Calculations on Zn grain boundary diffusion along the Σ9 (221)[1-10] symmetric tilt boundary in fcc Cu with DFT (PBEsol) (remark: the same calculation in r2SCAN missed its lab check) yield a segregation energy relative to the most stable site in bulk Cu (negative = favourable) of -0.06 eV.